Calculated properties

Formula  Symmetry  System  Method  Remark  Result
Cu3Ni3Sn2  Fmmm  -  DFT (PBEsol)  -  density of states within about 0.2 eV of the Fermi level 0.567 states/eV per atom
MoRuIrO6  P3m1  (0001) biaxial strain, ε∥ = +1%, ε⊥ = 0  mBEEF  -  density of states within about 0.2 eV of the Fermi level 0.244 states/eV per atom; spin polarisation near the Fermi level 8.14 %; largest spin moment on one atom 1.799 μB; energy relative to the unstrained cell 3.542 meV/atom; mean in-plane stress, positive in tension 6.540 GPa
La2RhNiB2N2  P-4m2  -  SCAN  -  density of states within about 0.2 eV of the Fermi level 0.269 states/eV per atom
NiAl3  Cmcm  -  mBEEF  doubtful: it relaxed to a cell whose proportions differ from the given one's by over 8%  density of states within about 0.2 eV of the Fermi level 0.231 states/eV per atom